DFT results

Task: estimate the rev-vdW-DF2//r2SCAN+rVV10 result for the etch step (*O)SiF3 + HCl(g) → *OH + SiClF3(g) (HCl breaking the last Si-O back bond; once the site has reacted with 1 HF) on amorphous SiO2 with an areal fluorine density of 4.1 atoms/nm² (reaction site: Si, initial bonds to F: 1.56, 1.57 and 1.57 Å, to O: 1.61 Å, bond broken: 1.61 Å, cell area: 1.45 nm²) (remark: r2SCAN+rVV10 missed its lab check on barriers; one patch of a glass that a learned potential made; one site of one small amorphous model; the surface is metastable, as it has a lower form).
Answer: energy barrier from the adsorbed reactants to the transition state 1.21 eV, relative TS energy (separated reactants = 0) 1.05 eV and backward activation energy E_a,b (adsorbed products as reference) 1.15 eV

Q: What does CCSD(T) with measured sublimation enthalpies give for the reaction Ru(MeCp)2(g) + 17 CH3CH2OH(g) → Ru(s) + 17 CH3CHO(g) + 12 CH4(g)?
A: The enthalpy of reaction at 298 K is 1.60 eV.

Task: estimate the r2SCAN-D4//ωB97X-D3(BJ) result for the gas-phase ion-pair formation e⁻ + ZrMeCl3 → ZrMeCl2⁺ + Cl⁻ + e⁻ (remark: not checked against measurements).
Answer: thermodynamic energy threshold E_thr at 0 K 8.80 eV

Q: What does PBE0-D3(BJ) give for the gas-phase reaction Hf(NMe2)3(SH) → Hf(NMe2)3 + SH?
A: The d(Hf-S) to the leaving ligand in the reactant is 2.485 Å, the Wiberg-Mayer bond order to the leaving group (total) is 0.88, the inverse compliance constant of the breaking bond is 163 N/m, the Q_Bader(L), L = leaving ligand, reactant geometry is -0.66 e and the electronic bond dissociation energy without fragment relaxation is 433 kJ mol⁻¹.

Task: estimate the PBEsol on r2SCAN+rVV10 geometries result for La/Na-substituted SrTiO3 in the perovskite structure (1 Sr-site La and 1 Sr-site Na per 4 f.u.) (minimum-energy configuration among those sampled, fully optimized, P1 symmetry, a ≤ b ≤ c in pseudocubic notation) (remark: not checked against measurements; its symmetry isn't settled).
Answer: mean Born dynamical charge of oxygen in the a direction -3.24 e, mean O BEC along b -3.23 e and mean O Born charge Z* parallel to the c axis -3.21 e

Task: estimate the LAK on r2SCAN geometries result for a Ga atom (bonded to 5 O at 1.90 to 2.06 Å) in amorphous In-Ga oxide (In:Ga = 1:5) (defect-free, quenched sample 2) (remark: such values missed their lab check; a learned potential made the glass; the sign means little, as η is near 1).
Answer: ⁷¹Ga quadrupolar coupling constant C_Q 15.8 MHz

Task: estimate the HSE06 (relaxed in HSE06) result for interstitial H in amorphous In-Ga-Zn oxide (In:Ga:Zn = 1:2:1) (171-atom sample no. 1) (remark: a learned potential made the glass; the activation energy is too high, to judge by measurements).
Answer: long-range migration barrier from the lowest-energy site, charge state +1 1.36 eV

Task: estimate the TASK on r2SCAN+rVV10 geometries result for a shorted MIM capacitor with a wurtzite Al0.75Sc0.25N(0001) dielectric and Mo(110) electrodes (8-cation-plane alloy film, zigzag-chain minority-cation order, Mo (bcc) strained to match, abrupt contacts, single-domain state) (remark: not checked against measurements; the electrode is strained by up to 6.3%).
Answer: out-of-plane electric field in the film (negative when opposite to the polarization) 4.9 MV/cm

Task: estimate the optB88-vdW//rev-vdW-DF2 result for atomic O adlayer on Si-terminated tetragonal WSi2(112) (in-plane cell area 1.24 nm²) (remark: not checked against measurements; lies above a mixture of thinner and denser layers in rev-vdW-DF2).
Answer: adsorbate formation energy averaged over the layer, 2.4 nm⁻², with the chemical potential set by O2(g) -3.57 eV and adsorbate formation energy averaged over the layer, 4.8 nm⁻², with the chemical potential set by O2(g) -3.67 eV

Task: estimate the r2SCAN+rVV10 result for one N2 molecule on a freestanding h-BN monolayer with one hydrogen-passivated nanopore (a six-atom hexagon removed, 6 rim atoms, one H per rim atom) (TS geometry for crossing the membrane).
Answer: pore expansion (mean in-plane displacement of the nearest atoms away from the guest) 0.16 Å, maximum displacement of the membrane atoms 1.45 Å, substrate deformation energy 0.78 eV and total magnetic moment μ_tot (spin contribution) 0.00 μB

Q: What does r2SCAN give for an O atom (bonded to 1 In, 2 Ga and 1 Zn; to 1 In, 1 Ga and 1 Zn without the defect; 2.70 Å from the defect) at interstitial H (charge -1; as H on metal; nearest metals Zn at 1.7 Å, Zn at 1.7 Å, In at 3.0 Å, In at 3.2 Å and Ga at 3.3 Å) in amorphous indium gallium zinc oxide with an atomic ratio of In:Ga:Zn = 3:1:2 (remark: such values missed their lab check; a learned potential made the glass; the structure isn't a minimum in HSE06; usually not the lowest form at this charge; includes a lasting rearrangement of the glass)?
A: The oxygen-17 quadrupolar coupling C_Q is -4.38 MHz and the asymmetry parameter η of the electric field gradient tensor is 0.54.

Q: What does r2SCAN with semicore states give for a Zn atom (bonded to 5 O at 1.94 to 2.28 Å) in amorphous indium gallium zinc oxide with an atomic ratio of In:Ga:Zn = 1:3:6 (no defects, quench #2) (remark: such values missed their lab check; a learned potential made the glass)?
A: The nuclear quadrupole coupling constant C_Q of ⁶⁷Zn is 21.3 MHz.

Q: What does HSE06 (partly with r2SCAN force constants) + T-matrix and Boltzmann transport give for phosphorus at the arsenic position in cubic aluminum arsenide (1 × 10²⁰ neutral defects per cubic centimeter) (remark: the same calculation in r2SCAN missed its lab check)?
A: The mean phonon-defect scattering rate τ⁻¹ at 0.5 THz from the force-constant perturbation V_K alone is 0.00020 ns⁻¹, the mean phonon-defect scattering rate τ⁻¹ at 1 THz from the force-constant perturbation V_K alone is 0.0037 ns⁻¹, the mean phonon-defect scattering rate τ⁻¹ at 1.5 THz from the force-constant perturbation V_K alone is 0.028 ns⁻¹, the mean phonon-defect scattering rate τ⁻¹ at 2 THz from the force-constant perturbation V_K alone is 0.15 ns⁻¹, the mean phonon-defect scattering rate τ⁻¹ at 3 THz from the force-constant perturbation V_K alone is 2.9 ns⁻¹ and the mean phonon-defect scattering rate τ⁻¹ at 4 THz from the force-constant perturbation V_K alone is 4.0 ns⁻¹.

Task: estimate the PBE0-D3(BJ) result for the gas-phase reaction AuMe3(OH2) → AuMe3 + H2O.
Answer: d(Au-O) to the leaving ligand in the reactant 2.240 Å, Wiberg-Mayer bond order to the leaving group (total) 0.15, inverse compliance constant of the breaking bond 81 N/m, Q_Bader(L), L = leaving ligand, reactant geometry 0.10 e and electronic bond dissociation energy without fragment relaxation 74 kJ mol⁻¹

Task: estimate the r2SCAN+rVV10 result for one Mn atom on suspended single-layer 1H-MoTe2 containing one Mo vacancy (remark: not checked against measurements; a trap on the path costs more to leave; leaving the opening costs more).
Answer: through-plane migration barrier across the sheet from the landing site 0.44 eV

Task: estimate the DD-PBE0 on HSE06 geometries result for molybdenum on a lattice site in silicon-I (charge 0, spin 1, about Td symmetry, nucleus: Mo with 4 Si at 2.44 to 2.45 Å, part of the defect and with the most spin) (remark: not checked against measurements).
Answer: quadrupole coupling constant e²qQ/h of ⁹⁵Mo 0.00 MHz

Q: What does LDA give for the polar Pca2₁ phase of Hf0.5Zr0.5O2 with 3.12 cat.% Ba and compensating vacancies on 1.56% of O sites (zero stress, single Zr16Hf15BaO63 SQS, homogeneous polarization switching via the tetragonal phase) (remark: not checked against measurements)?
A: The transition-state energy for polarization switching, relative to the initial polar state is 60.5 meV per formula unit, the ΔE between final and initial polarization states, E_final − E_initial, with dopants kept on their original sites is 47.9 meV per formula unit and the spontaneous polarization P_s (half the switched charge along c) is 50.0 μC/cm².

Q: What does rev-vdW-DF2 give for an adlayer of HCOO on Ir(111) (1.03 nm² cell) (remark: a forced packing, past saturation)?
A: The Φ at 10.7 adsorbates per nm² is 7.02 eV, the adsorbate Bader charge, averaged over the adlayer, at 10.7 adsorbates/nm² is -0.43 e, the Φ at 11.6 adsorbates per nm² is 7.21 eV and the adsorbate Bader charge, averaged over the adlayer, at 11.6 adsorbates/nm² is -0.41 e.

Task: estimate the r2SCAN on PBEsol geometries result for chemical (antisite) disorder in cubic scandium trialuminide (Al3Sc) (Pm-3m, No. 221) (S_LRO = 0.00, versus 1 for the ordered crystal and 0 for random site occupancy) (remark: the lattice partly rebuilt itself on relaxing; a cell changed shape, which a film might not allow).
Answer: approx. Sc share of PDOS(E_F) 73 % and approx. Al share of PDOS(E_F) 27 %

Q: What does rev-vdW-DF2 give for Si adlayer on the mixed Ni/Si-terminated NiSi(111) surface (in-plane cell area 1.16 nm²) (remark: not checked against measurements; at best metastable in rev-vdW-DF2)?
A: The mean energy of formation per adsorbate from SiH4(g) and H2(g) at 13.8 per nm² is -0.18 eV and the mean energy of formation per adsorbate from SiH4(g) and H2(g) at 15.5 per nm² is -0.09 eV.

Task: estimate the rev-vdW-DF2 result for subsurface interstitial O under the Si-terminated IrSi(011) surface (axes b < a < c, the most weakly bound atom of an adsorbed layer of 5.1 O atoms/nm² (4 per cell), with the others left on the surface, most stable site up to 2.15 Å deep) (remark: the layer reconstructs the surface, and other reconstructions may be lower; a whole plane shifted sideways, so it may depend on the slab's size; metastable, as a structure with another adatom moved lies lower).
Answer: maximal host-lattice displacement u_max produced jointly by all O atoms in the cell 1.58 Å and energy cost of the host-lattice distortion caused by all O atoms in the cell together 3.42 eV

Task: estimate the RPBE//r2SCAN+rVV10 result for the removal of one surface atom as NO(g) on initially bare cubic TaN(100), after replacing 2.6 N per nm² by O (surface area of 0.77 nm² per cell) (remark: not checked against measurements; a rebuilt layer, which a real surface needn't reach; an upper bound; r2SCAN+rVV10's magnetism here may be an artefact; the starting surface has a lower form).
Answer: E_removal (easiest site found, any ligands from the surface) 6.60 eV

Q: What does r2SCAN+rVV10 give for the etch step *MoOCl + *Cl → MoOCl2(g) (the Mo is an adatom, and takes Cl from the terrace) on Mo(110) + 3.6 Cl nm⁻² (terrace) (surface area of 1.12 nm² per cell) (remark: the open-shell product is less sure)?
A: The zero-point vibrational energy correction to the reaction energy, final state the separated products is -0.04 eV.

Q: What does r2SCAN+rVV10 give for the reaction O-H* + MoO2Cl2 → O-MoO2Cl* + HCl at a full inhibitor layer of pyridine (bound by pyridine → pyridine*; 0.9 per nm²) on a-Al2O3 (7.2 OH/nm²) (A = 1.11 nm² per cell) (remark: one patch of a glass that a learned potential made; the slab has a lower form)?
A: The partial charge of the reacting O atom at the transition state from Bader analysis is -1.29 e, the partial charge of the reacting H atom at the transition state from Bader analysis is 0.52 e, the partial charge of the reacting Mo atom at the transition state from Bader analysis is 2.58 e and the partial charge of the reacting Cl atom at the transition state from Bader analysis is -0.61 e.

Task: estimate the r2SCAN+rVV10//rev-vdW-DF2 result for the SiH2N(CH3)2* → N(CH3)2* + SiH2* step on Si-terminated RhSi(011), MnP prototype, with b < a < c (remark: the same calculation in rev-vdW-DF2 missed its lab check).
Answer: forward activation barrier from the adsorbed reactant 0.67 eV

Q: What does rev-vdW-DF2 on r2SCAN+rVV10 geometries give for the reaction Si-Si + HF → Si-F + H-Si of one molecule with one Si-Si bond in amorphous Si52N56H16 (a model of Si-rich SiN:H at 13 at.% H concentration) (at the bond with the lowest TS energy found) (remark: barely checked against measurements; the glass is a bond-switching model; probably about 0.2 eV too low, to judge by coupled cluster on molecules)?
A: The activation energy relative to the molecule's lowest-energy state next to the bond is 1.01 eV.

Q: What does r2SCAN+rVV10//rev-vdW-DF2 give for NH2 on Al/Ir-terminated IrAl(110) (remark: the same calculation in rev-vdW-DF2 missed its lab check)?
A: The formation energy w.r.t. NH3(g) + H2(g) is -0.60 eV.

Task: estimate the r2SCAN result for a Ga atom (neighbours O at 1.81, 1.84, 1.86 and 1.87 Å; nearest metal Ga at 3.11 Å; 4.71 Å from the defect) at an O vacancy holding one H (charge 0; as H on metal; the missing O was bonded to 2 Ga and 1 Zn; nearest metals Ga at 1.6 Å, Ga at 1.9 Å, Zn at 2.2 Å, Ga at 3.2 Å and Ga at 3.3 Å) in amorphous indium gallium zinc oxide with an atomic ratio of In:Ga:Zn = 1:3:2 (remark: not checked against measurements; a learned potential made the glass; this method's Ga and In couplings were 30 to 70% too small in two measured radicals; the isotropic part lacks core polarization; this form is never the stable one in HSE06).
Answer: Fermi contact term of the ⁶⁹Ga nucleus 49.6 MHz, principal value of A(⁶⁹Ga) with the smallest magnitude 47.1 MHz, intermediate-magnitude principal component of the gallium-69 hyperfine interaction 47.7 MHz and gallium-69 principal hyperfine parameter A of largest magnitude 54.0 MHz

Task: estimate the r2SCAN ΔSCF result for nitrogen at the oxygen position neighboring tin at the indium position in bixbyite indium(III) oxide (Ia-3, No. 206) (charge 0, on the In site with 6 O at 2.18 Å, atom: N with 1 Sn at 2.07 Å and 3 In at 2.12 to 2.19 Å, part of the defect) (remark: such values missed their lab check).
Answer: N 1s core-level shift with respect to N_O in the -1 charge state 0.72 eV, initial-state N 1s binding-energy shift with respect to the N_O defect with charge -1 0.66 eV and core-hole screening contribution to the N 1s binding-energy shift with respect to substitutional N_O with charge -1 0.06 eV

Task: estimate the PBEsol ΔSCF on r2SCAN+rVV10 geometries result for a surface Si atom (bonded to 3 Co and Si, and to F of the adsorbate; level with the adsorbate-free surface's top heavy atom) beside reacted MoF6 (split into F4Mo (on Co and Si) and 2 × F (on Si)) on clean CoSi2(111) with the surface stacking sequence Si/Co/Si (surface coverage 0.91 nm⁻²) (remark: its lab check passed, but had no case like this; other products may be lower).
Answer: Si 2p3/2 BE (vs. E_F, one-point calibration to experiment) 100.09 eV and Si 2p3/2 binding energy shift relative to the substrate peak 0.51 eV

Task: estimate the vdW-DF2 result for SiH4 adsorbed on bare IrO2(110) (coverage 0.83 per nm², intact) (remark: the thin slab distorts; at best metastable, as a reacted form is lower in r2SCAN+rVV10).
Answer: shortest bond length between an H atom of the adsorbate and an Ir atom of the surface 1.75 Å

Q: What does r2SCAN+rVV10//rev-vdW-DF2 give for the reaction SiCl2CH2CHCH2* → SiClCH2CHCH2* + Cl* on Si-terminated PtSi(011) (axes b < a < c) (remark: not checked against measurements)?
A: The reaction energy relative to isolated adsorbed species, without coadsorbate interactions is -0.59 eV.